DFT results

hexagonal zirconium [P6_3/mmc], Cu solute
functional: PBEsol on r2SCAN geometries
remark: the same calculation in r2SCAN missed its lab check; this route is in doubt
activation energy for interstitial diffusion at equilibrium, referenced to the most stable site: 1.33 eV